Simulation summary

When Ti-for-Si substitution at the (011) twin boundary of C54-TiSi$_{2}$ (0.88 solute atoms per nm², with a the shortest axis and c the longest) is calculated with GGA-PBEsol (remark: not checked against measurements), the E$_{seg}$ at the most stable site vs. the same site type in bulk TiSi$_{2}$ (negative if bound) is -0.12 eV.